{"compound": "interstitial hydrogen in low-density amorphous InGaZnO4 (4.75 g/cm³)", "system": "168-atom cell, configuration 3", "method": "HISS + transition-state theory with r2SCAN prefactors", "remark": "a learned potential made the glass; the activation energy is too high, to judge by measurements", "log₁₀ Dq (cm² s⁻¹), q = +1, at 100 °C": -24.8, "log₁₀ Dq (cm² s⁻¹), q = +1, at 200 °C": -19.9, "log₁₀ Dq (cm² s⁻¹), q = +1, at 300 °C": -16.7, "log₁₀ Dq (cm² s⁻¹), q = +1, at 400 °C": -14.5}
{"compound": "rutile titanium dioxide", "space_group": "P42/mnm", "system": "Hg_Ti, N↑ − N↓ equivalent to 1 μB at q = -1 and 0 μB at q = -2", "method": "DFT-r2SCAN", "remark": "one charge is never the lowest (negative U); depends on the cell's size; from an extrapolated curve; such barriers missed their lab check, and real ones can be far lower", "Eb (Marcus), electron capture, q = -1 [eV]": 0.51}
{"compound": "amorphous In-Ga-Zn oxide (In:Ga:Zn = 2:1:1)", "system": "Zn atom (bonded to 5 O; to 4 O without the defect; 3.43 Å from the defect) at an O vacancy with one H 2.2 Å away (charge -1; as H on metal; the missing O was bonded to 1 In and 2 Ga; the metals nearest to the vacant site are Ga at 1.0 Å, Ga at 1.8 Å, In at 2.7 Å, In at 3.0 Å and Zn at 3.4 Å)", "method": "LAK on r2SCAN geometries", "remark": "such values missed their lab check; a learned potential made the glass; metals trap two of the electrons, and in HSE06 such forms are almost never as stable as charge +1", "nuclear quadrupole coupling constant C_Q of ⁶⁷Zn [MHz]": -29.1}
{"compound": "AlH3(N(CH3)3) adsorbed on Ir(111) precovered with 1.9 hfac per nm²", "system": "1.61 nm² cell, hfac: hexafluoroacetylacetonate", "method": "rev-vdW-DF2", "remark": "a rough estimate, and no saddle", "molecular penetration barrier of the covering layer, gas-phase reference [eV]": 0.12}
{"compound": "thermal ALD process for Mo3Si with Mo(C6H6)2 as the first precursor and SiH4 as the second reactant on Si-terminated Mo3Si(110)", "system": "doses: 10 Pa for 2 s then 100 Pa for 10 s, with 5 s purges", "method": "a mean-field microkinetic model on r2SCAN+rVV10//rev-vdW-DF2 (worse than guessing on published processes)", "remark": "this model missed its lab check; the model has no sink for the precursor's carbon, so any that stays limits growth; no growth of Mo3Si; that may be false, as this functional puts deposition too far uphill; the lack of growth may be false, as a ligand can't leave in the model", "net growth per cycle of molybdenum at a deposition temperature of 100 °C [atoms/nm²]": 0.00, "net growth per cycle of silicon at a deposition temperature of 100 °C [atoms/nm²]": 0.00}
{"compound": "Al(CH3)2 adsorbed on Al-terminated RuAl(100) precovered with 1.9 dmbd per nm²", "system": "1.61 nm² cell, dmbd: 2,3-dimethylbutadiene", "method": "rev-vdW-DF2", "remark": "the program warned about an electronic state", "nearest-neighbour Al_ads–Ru_surf distance [Å]": 2.56, "shortest adsorbate-surface Al-Al bond length [Å]": 2.59, "nearest-neighbour C_ads–Al_surf distance [Å]": 2.30, "longest Al-C bond length in the adsorbate [Å]": 2.11, "C-H bond length of the adsorbed species [Å]": 1.10}
{"compound": "3C-silicon carbide", "space_group": "F-43m", "system": "Au_Si, 3C polytype, charge +2, spin 1/2, about C3v symmetry, nucleus: C with 4 Si at 1.88 to 1.89 Å, 6.38 Å from the atom with the most spin, mean of 3 alike", "method": "DFT-HSE06", "smallest-magnitude principal value of the ¹³C hyperfine tensor [MHz]": 5.17, "¹³C hyperfine tensor eigenvalue with the second-largest absolute value [MHz]": 5.31, "principal ¹³C hyperfine coupling constant of largest magnitude [MHz]": 11.1, "part of the ¹³C hyperfine constant a_iso due to core-electron spin polarization [MHz]": -1.99}
{"compound": "vanadium aluminum carbide", "space_group": "P63/mmc", "system": "Ir_V", "method": "RPBE on r2SCAN geometries", "remark": "not checked against measurements", "solution energy of Ir relative to bulk Ir and bulk V [eV]": 1.37}
{"compound": "α-cristobalite SiO2(101) surface with 4.9 single silanol groups per nm²", "system": "band of the rock of CH2 bonded to two C (mixed with the Si-O stretch of OH bonded to Ir and Si; bend of CH bonded to two C and Ir; the 2nd highest in wavenumber of 5 such; one mode per cell) at the reacting site after the step O-H* + Ir(EtCp)(cod) → O-Ir(cod)* + EtCpH (cod = 1,5-cyclooctadiene), slab model with a cell area of 1.6 nm²", "method": "DFT-PBEsol", "remark": "not checked against measurements; another conformer than in r2SCAN+rVV10; the product may have lower forms; rough, from few k-points", "IIR per cell (in-plane, x + y) [km/mol]": 1.6}
{"compound": "cobalt", "space_group": "P63/mmc", "system": "He–vacancy complex, ferromagnetic, He in a vacancy with 12 Co neighbours, vacancy formation energy included, referenced to He gas", "method": "PBEsol on rescaled RPBE geometries", "remark": "not checked against measurements", "solution energy without ZPE correction [eV]": 4.28, "heat of solution with the ZPE correction calculated in RPBE [eV]": 4.35}
{"compound": "amorphous In-Ga-Zn oxide (In:Ga:Zn = 1:3:6)", "system": "O atom (bonded to 4 Zn; 3.48 Å from the defect) at an O vacancy (charge +2; the missing O was bonded to 1 Ga and 3 Zn; nearest metals Zn at 2.0 Å, Zn at 2.5 Å, Zn at 2.8 Å, Zn at 2.8 Å and Ga at 3.0 Å)", "method": "HSE06 on r2SCAN geometries", "remark": "such values missed their lab check; a learned potential made the glass; includes a lasting rearrangement of the glass", "¹⁷O C_Q [MHz]": -1.64}
{"compound": "the reaction MoO2Cl2* + Si* → MoO2Cl* + SiCl* on Mo(321) precovered with 5.4 Si per nm²", "system": "1.11 nm² cell", "method": "optB88-vdW//rev-vdW-DF2", "remark": "the same calculation in rev-vdW-DF2 missed its lab check on clean surfaces' barriers; the barrier may be too low, as DFT didn't follow the whole path", "difference in gas-referenced transition-state energy between the covered and clean surfaces (covered − clean) [eV]": 3.05}